Computed values

K2Ag2GeBr6 (C2/m) by r²SCAN+rVV10 → average Bader volume per K atom 23.2 Å^3, average Bader volume per Ag atom 23.7 Å^3, average Bader volume per Ge atom 17.4 Å^3, average Bader volume per Br atom 38.4 Å^3
V₅Cs₃O₁₄ (#157) by DFT (r2SCAN) → me* (∥ ab) 1.5 m0